DFT results

1. sliding α-In2Se3 vdW bilayer (inner cation planes fourfold coordinated, initial stacking AcBbA BcCaB, final stacking AcBbA CaAbC), at -1% biaxial strain, sites lettered from the bottom, anions in capitals: rev-vdW-DF2 (remark: not checked against measurements; a layer's own planes slip at some shifts, so it may keep its form only by symmetry; sensitive to the choice of valence shells; a change to the β form may be easier than sliding) sliding barrier 19.03 meV per unit cell, sliding barrier per area 1.363 meV/Å²